HSE06 gives an O vacancy with added 2 H near the interface of HfO2 on Ge(001) (0.4 Å into the amorphous HfO2 from interface 1, the upper (001) face of Ge against HfO2) (remark: one site in one model; includes a wider rearrangement of the stack; not checked against measurements) a binding energy (positive if bound) relative to 2 separate atoms of interstitial H 1.4 Å into the amorphous HfO2 (Fermi level at the CBM of Ge) of -0.20 eV.